With r2SCAN+rVV10, we obtain for buckhornite (Pb2BiAuTe2S3) an average second-order on-site IFC of Pb atoms of 47 N/m, an average second-order on-site IFC of Bi atoms of 84 N/m, an average second-order on-site IFC of Au atoms of 142 N/m, an average second-order on-site IFC of Te atoms of 89 N/m and an average second-order on-site IFC of S atoms of 76 N/m. Calculations on Ba5Ru2O9(O2) (C2/c) with DFT-r2SCAN yield an average second-order on-site IFC of Ba atoms of 97 N/m, an average second-order on-site IFC of Ru atoms of 563 N/m and an average second-order on-site IFC of O atoms of 165 N/m. With DFT-r2SCAN, we obtain for Ag2AlBS4 (I-4, no. 82) an average second-order on-site IFC of Ag atoms of 48 N/m, an average second-order on-site IFC of Al atoms of 200 N/m, an average second-order on-site IFC of B atoms of 209 N/m and an average second-order on-site IFC of S atoms of 179 N/m. With DFT-r2SCAN, we obtain for HfCuSi2 (P4/nmm, no. 129) an average second-order on-site IFC of Hf atoms of 200 N/m, an average second-order on-site IFC of Cu atoms of 130 N/m and an average second-order on-site IFC of Si atoms of 149 N/m. Calculations on YMgInS4 (Imma, no. 74) with DFT-r2SCAN yield an average second-order on-site IFC of Y atoms of 149 N/m, an average second-order on-site IFC of Mg atoms of 69 N/m, an average second-order on-site IFC of In atoms of 143 N/m and an average second-order on-site IFC of S atoms of 114 N/m. Calculations on AgIn4SbSe8 (R3m, no. 160) with r2SCAN+rVV10 yield an average second-order on-site IFC of Ag atoms of 53 N/m, an average second-order on-site IFC of In atoms of 100 N/m, an average second-order on-site IFC of Sb atoms of 109 N/m and an average second-order on-site IFC of Se atoms of 99 N/m. Calculations on BaCaZnP2 (Cmc21, no. 36) with r2SCAN+rVV10 yield an average second-order on-site IFC of Ba atoms of 70 N/m, an average second-order on-site IFC of Ca atoms of 97 N/m, an average second-order on-site IFC of Zn atoms of 77 N/m and an average second-order on-site IFC of P atoms of 106 N/m. With DFT-r2SCAN, we obtain for TlCuHfS3 (Cmcm, no. 63) an average second-order on-site IFC of Tl atoms of 21 N/m, an average second-order on-site IFC of Cu atoms of 80 N/m, an average second-order on-site IFC of Hf atoms of 147 N/m and an average second-order on-site IFC of S atoms of 125 N/m.